## gas-phase dissociative electron attachment e⁻ + GaMe3(NHMe2) → GaMe3⁻ + HNMe2
r2SCAN-D4//ωB97X-D3(BJ) results
remark: not checked against measurements
thermochemical onset at 0 K: 0.92 eV

## am-InGaZnO4, In atom (neighbours O at 2.07, 2.23, 2.23, 2.23 and 2.25 Å; H at 1.87 Å; nearest metal Ga at 3.02 Å; 1.87 Å from the defect) at interstitial H (charge -1; as H on metal; nearest metals Ga at 1.9 Å, In at 1.9 Å, Ga at 3.2 Å, Ga at 3.2 Å and Ga at 3.4 Å)
LAK on r2SCAN geometries results
remark: such values missed their lab check, which had only other elements; a learned potential made the glass; usually not the lowest form at this charge; includes a lasting rearrangement of the glass
quadrupole coupling constant C_Q of ¹¹⁵In: 172 MHz
ηQ: 0.21

## Rh(acac)3 adsorbed on Rh(111) precovered with 5.7 CO per nm², 1.57 nm² cell, acac: acetylacetonate
optB88-vdW//rev-vdW-DF2 results
remark: the same calculation in rev-vdW-DF2 missed its lab check on clean surfaces
energy of adsorption (negative = exothermic): -2.70 eV
adsorption energy difference from the bare surface (positive if weaker): -0.18 eV

## ZnEt2 adsorbed on bare wurtzite ZnO(10-10), not dissociated, surface concentration 0.54E14 cm-2
HSE06-D3//r2SCAN+rVV10 results
remark: not checked against measurements; at best metastable, as a reacted form is lower in r2SCAN+rVV10
adsorption energy, defined as E(adsorbate/surface) − E(surface) − E(free adsorbate): -1.77 eV

## dissociative electron attachment to gas-phase WHCl5 yielding H⁻ and WCl5
B2GP-PLYP-D3(BJ)//ωB97X-D3(BJ) results
remark: not checked against measurements
thermochemical onset at 0 K: 0.82 eV

## Br* on Al/Sc-terminated Al3Sc(111)
detailed balance with unit sticking on rev-vdW-DF2 results
remark: this method missed its lab check on binding energies
desorption rate constant at 200 °C, log10(k/s⁻¹): -23.6
desorption rate constant at 300 °C, log10(k/s⁻¹): -17.0
desorption rate constant at 400 °C, log10(k/s⁻¹): -12.5

## otherwise H-saturated Si(110) surface, band of the umbrella of GeH3 bonded to Si (one mode per cell) at the reacting site after the step GeH4(g) → GeH3* + H* (at two bonded surface atoms (bare Si and bare Si)), simulation cell of 1.3 nm²
PBEsol results
remark: not checked against measurements; the product may have lower forms
IIR per cell (E ⊥ surface): 66 km/mol

## clean (0001) surface of ruthenium, Cl atom (bonded to 3 Ru of the surface; one of 2 alike) of the adsorbed product of the step TiCl3* → TiCl2* + Cl* (earlier: TiCl4 dissociates at its bond to Cl), θ = 0.99 nm⁻²
RPBE ΔSCF on r2SCAN+rVV10 geometries results
remark: not checked against measurements; the product may have lower forms
Cl 2p3/2 core-electron binding energy shift (ΔCEBE) relative to Cl bound to Ti in an isolated TiCl4 molecule once the adsorbate-free substrate's work function is added: -2.12 eV

## gas-phase dissociative ionization e⁻ + AlMe(SiMe3) → Al(SiMe3) + CH3⁺ + 2 e⁻
B2GP-PLYP-D3(BJ)//ωB97X-D3(BJ) results
remark: not checked against measurements
thermochemical onset at 0 K: 11.96 eV

## wurtzite aluminium nitride (No. 186), Zn_Al defect
DD-RSH-CAM results
remark: a lower state may be missing; this method missed its lab check on levels
zero-phonon transition energy for electron capture by the q = 0 defect: 4.89 eV
dFC (electron capture, initial charge state 0): 0.87 eV
average phonon energy for electron capture in charge state 0: 70 meV
Huang–Rhys factor S (lower bound, electron capture, q = 0): 12.5
configuration-coordinate crossing-point barrier for electron capture by the 0 charge state: 4.62 eV
peak photon energy emitted if electron capture by the 0 charge state is radiative: 4.02 eV

## polar dissociation of an isolated MoBr2(CO)3 molecule to MoBr2(CO)2⁻ and CO⁺ by electron impact
B2GP-PLYP-D3(BJ)//ωB97X-D3(BJ) results
remark: not checked against measurements; a ground state's spin is unsure
thermochemical onset at 0 K: 12.10 eV

## wurtzite cadmium monosulfide, B_i defect, atoms exchanged with reservoirs of the pure elements
r2SCAN+rVV10 with HSE06 band edges results
remark: a lower state may be missing; an unsure finite-size correction; not checked against measurements
E_form (EF at midgap): 2.50 eV
stable charge state q at midgap EF: 3 e

## wurtzite AlN with Mg on 8.33% of the cation sites and Zr on 8.33% of the cation sites, (0001) film at +2% biaxial strain, one quasi-random Al40Mg4Zr4N48 cell, single domain
LDA results
remark: not checked against measurements
piezoelectric tensor element e33: 2.70 C/m2
piezoelectric tensor element e31: -0.65 C/m2
piezoelectric tensor element e15: -0.22 C/m2
clamped-film piezoelectric coefficient e31,f: -2.06 C/m2

## amorphous In-Ga-Zn-O (In:Ga:Zn = 4:2:3), O atom (bonded to 3 In and 1 Ga; 3.29 Å from the defect) at interstitial H (charge -1; as a hydroxyl; nearest metals Zn at 2.4 Å, Zn at 2.6 Å, Ga at 2.7 Å, In at 2.8 Å and In at 2.8 Å)
r2SCAN results
remark: such values missed their lab check; a learned potential made the glass; metals trap two of the electrons, and in HSE06 such forms are almost never as stable as charge +1
nuclear quadrupole coupling constant C_Q of ¹⁷O: -3.00 MHz
ηQ: 0.45

## gas-phase reaction GeMe3(hfac) → GeMe3 + hfac, hfac: hexafluoroacetylacetonato
ωB97M-V//PBE0-D3(BJ) results
remark: not checked against measurements
bond dissociation energy at 298 K (as an enthalpy): 370.3 kJ mol⁻¹
ΔG_rxn at 298 K and 1 bar: 311 kJ mol⁻¹
ΔG_rxn at 500 K and 1 bar: 268 kJ mol⁻¹
ΔG_rxn at 700 K and 1 bar: 226 kJ mol⁻¹

## gaseous acetylacetone (enol) (Hacac), C atom (bonded to 3 H and C; C-C 1.49 Å), isolated molecule
RPBE ΔSCF on r2SCAN+rVV10 geometries results
C 1s core-electron binding energy (CEBE) relative to vacuum after calibration to a single measured line: 291.12 eV
C 1s BE shift from C with 4 bonded H neighbors in CH4 vapor: 0.28 eV

## parallel bilayer of boron phosphide on MoS2 in AbA Bc stacking, sites labeled bottom to top, uppercase for anions and lowercase for cations, strained to the same lattice parameter
HSE06 on r2SCAN+rVV10 geometries results
remark: not checked against measurements
valence band maximum at the K point with respect to the top-surface vacuum level: -5.427 eV
VBM weight on layer 1 from the bottom: 2 %
VBM weight on layer 2 from the bottom: 98 %
K-point conduction-band minimum (CBM) measured from the upper-surface vacuum level: -4.183 eV
CBM weight on layer 1 from the bottom: 7 %
CBM weight on layer 2 from the bottom: 93 %

## amorphous In-Ga-Zn-O (In:Ga:Zn = 10:1:1), In atom (neighbours O at 2.01, 2.11, 2.11 and 2.19 Å; nearest metal In at 3.05 Å; 2.18 Å from the defect) with the most spin in its sphere at an O vacancy (charge +1; the missing O was bonded to 4 In; nearest metals In at 2.2 Å, In at 2.2 Å, In at 2.3 Å, In at 2.3 Å and In at 3.4 Å)
LAK on r2SCAN geometries results
remark: not checked against measurements; a learned potential made the glass; it may ionize in a larger cell; the isotropic part lacks core polarization; this form is never the stable one in HSE06
isotropic part of the ¹¹⁵In hyperfine tensor: 1476 MHz
principal value of A(¹¹⁵In) with the smallest magnitude: 1423 MHz
¹¹⁵In hyperfine coupling tensor principal component (intermediate in magnitude): 1426 MHz
largest-magnitude principal value of the ¹¹⁵In hyperfine tensor: 1579 MHz

## SiHI2(ads) → SiHI(ads) + I(ads) on Si-terminated NbSi2(10-12)
RPBE//rev-vdW-DF2 results
remark: no saddle, as the path falls straight to the products
maximum energy along the proposed reaction path, relative to the adsorbed reactant: 0.00 eV

## Mo in place of one Ni atom 0.7 Å below the Ni-terminated δ-Ni2Si(100) surface, axes b < a < c
BEEF-vdW on rescaled rev-vdW-DF2 geometries results
remark: the same calculation in rev-vdW-DF2 missed its lab check on pure metals; the clean slab may be magnetic
E_f(Mo_Ni) vs. solid Mo and FM bulk Ni: 1.90 eV

## ruthenium monosilicide (No. 221), Si_Ru defect
r2SCAN + dilute-defect thermodynamics results
remark: not checked against measurements
E_f^eff (300 °C, stoichiometric): 3.04 eV
effective defect formation energy E_f,eff from the local Arrhenius slope of concentration at 300 °C, off-stoichiometric with 0.2 at.% excess Ru: 3.93 eV
effective defect formation energy E_f,eff from the local Arrhenius slope of concentration at 300 °C, off-stoichiometric with 0.2 at.% excess Si: 2.15 eV

## silicon at the coincidence-lattice interface of copper (111) with the (0001) face of β-phase Si3N4, A = 0.50 nm² per solute, coincidence lattice of 9:1 surface meshes, azimuthal rotation 0°, Si3N4 strained by -0.3% and -0.3%
PBEsol results
remark: not checked against measurements; an idealized interface, with no sites tried inside the Si3N4
E_seg,min (from a bulk Cu substitutional site, negative if bound): -0.25 eV

## adsorbed Cp layer on the Si-terminated NiSi2(111) surface, A = 1.54 nm²
rev-vdW-DF2 results
work function at an adsorbate density of 2.6 nm⁻²: 4.07 eV
mean net charge per adsorbate from Bader analysis, coverage 2.6 per nm²: -1.32 e
work function at an adsorbate density of 3.9 nm⁻²: 4.36 eV
mean net charge per adsorbate from Bader analysis, coverage 3.9 per nm²: -0.61 e
work function at an adsorbate density of 5.2 nm⁻²: 4.28 eV
mean net charge per adsorbate from Bader analysis, coverage 5.2 per nm²: -0.60 e

## Mg and Ta co-doped wurtzite AlN (25% and 12.5% of cation sites, respectively), (0001) film, equibiaxial strain 0%, one SQS realization, cell contents Al30Mg12Ta6N48
r2SCAN results
remark: the same calculation in r2SCAN+rVV10 missed its lab check
high-frequency relative permittivity ε∞ perpendicular to c: 4.73
high-frequency dielectric constant parallel to the c axis: 5.07

## the gas-phase dissociative ionization e⁻ + Sn(SMe)4 → Sn(SMe)3 + SMe⁺ + 2 e⁻
r2SCAN-D4//ωB97X-D3(BJ) results
remark: not checked against measurements
thermochemical onset at 0 K: 11.67 eV

## a shorted capacitor of wurtzite Al0.67Sc0.33N (0001) between Cu(111) electrodes, 8 cation planes thick, ordered alloy with zigzag chains of the rarer cation, fcc Cu strained to fit the film, abrupt single-domain model, planes counted from the interface that the polarization points away from
r2SCAN+rVV10 results
remark: not checked against measurements
mean cation Bader charge q_Bader in cation plane 7: 2.24 e
mean cation Bader charge q_Bader in cation plane 8: 2.15 e

## an isolated pair of neutral B and F atoms, lowest electronic state found, relative to the separate atoms
scalar-relativistic r2SCAN results
remark: not checked against measurements
interatomic potential at 0.05 Å: 9366.3 eV
interatomic potential at 0.07 Å: 6007.2 eV
interatomic potential at 0.1 Å: 3613.8 eV
interatomic potential at 0.125 Å: 2552.4 eV
interatomic potential at 0.15 Å: 1877.1 eV
interatomic potential at 0.2 Å: 1101.8 eV

## a-Si3N4 with an areal density of 4.3 per nm² for NH2 and 4.3 per nm² for NH, tricarbonyl(trimethylenemethane)ruthenium adsorbed on a full inhibitor layer of benzotriazole (bound by benzotriazole + NH2* → C6H4N3* + NH3; 3.4 per nm²), supercell area of 1.16 nm²
HSE06-D3(BJ)//r2SCAN+rVV10 results
remark: not checked against measurements; one patch of a glass that a learned potential made; the slab has a lower form
ΔE_ads for the molecularly adsorbed state (negative = stable): -0.63 eV

## GaAl7N8 (Cm), Cd on Al's site, an ordered alloy, on the 2a site with 4 N neighbours at a mean 1.90 Å, with the pure elements as reservoirs
rev-vdW-DF2 with HSE06 band edges results
remark: not converged with the cell's size; not checked against measurements
E_form (EF at midgap): 4.91 eV
stable charge state q at midgap EF: -1 e

## gas-phase reaction AlMe2Cl(C2H4) → AlMe2Cl + C2H4
PBE0-D3(BJ) results
remark: a ligand is only loosely held
Al-C bond length to the leaving ligand in the reactant: 2.589 Å
overall Wiberg-Mayer bond order between the leaving ligand and the rest of the complex: 0.26
Σq_Bader over the atoms of the leaving ligand, reactant state: 0.01 e
electronic dissociation energy to frozen fragments: 61 kJ mol⁻¹

## aluminium (No. 225), He_i defect, at the lowest point of the migration energy curve
RPBE results
remark: a rival form or path lies close; the same calculation in PBEsol missed its lab check
isotropic elastic dipole (positive for lattice expansion): 7.2 eV

## ordered Hf0.5Zr0.5O2 (No. 7), nearest-neighbor H_i–H_i pair, polar orthorhombic phase, Hf and Zr in alternate (001) planes, charge 0, C1 symmetry, local vibrational mode: the highest of 4, mainly a stretch of H-H
HSE06 at r2SCAN's lattice results
harm. freq.: 4247 cm⁻¹